Calculated properties

| crystal | space group | case | method | remark | result |
|---|---|---|---|---|---|
| hafnium zirconate (HfZrO₄) | Pc | magnesium–tungsten complex (Mg_Hf–W_Hf), polar orthorhombic phase, Hf and Zr in alternate (001) planes, charge +1, spin 1/2, about C1 symmetry, nucleus: O with 1 Mg at 2.10 Å, 1 Hf at 2.28 Å and 1 Zr at 2.28 Å, with the most spin | r2SCAN on HSE06 geometries | - | quadrupole coupling eQVzz/h of ¹⁷O -13.7 MHz; net spin on the atom (in its Voronoi cell) 0.811 electrons |
| rutile stannic oxide | - | chromium-on-tin substitution (Cr_Sn), charge 0, spin 1, about D2h symmetry, nucleus: O with 1 Cr at 1.96 Å and 2 Sn at 2.08 Å, 1.96 Å from the atom with the most spin, mean of 4 alike | r2SCAN on HSE06 geometries | - | quadrupole coupling eQVzz/h of ¹⁷O 5.57 MHz; net spin on the atom (in its Voronoi cell) 0.003 electrons |
| m-zirconium oxide | - | chlorine–magnesium complex (Cl_O–Mg_Zr), charge 0, spin 1/2, on the O site with 3 Zr at a mean 2.09 Å, about C1 symmetry, nucleus: O with 3 Zr at 2.06 to 2.17 Å, 2.56 Å from the atom with the most spin | DD-PBE0 on HSE06 geometries | this charge is never the stable one; the sign means little, as η is near 1 | quadrupole coupling eQVzz/h of ¹⁷O 1.05 MHz |
| hafnium orthosilicate (HfSiO₄) | I4₁/amd | cobalt-on-hafnium substitution (Co_Hf), charge -2, spin 3/2, about Cs symmetry, nucleus: O with 1 Si at 1.61 Å, 1 Hf at 2.16 Å and 1 Co at 2.19 Å, 2.19 Å from the atom with the most spin | HSE | the sign means little, as η is near 1 | quadrupole coupling eQVzz/h of ¹⁷O 2.78 MHz; field-gradient asymmetry η 1 |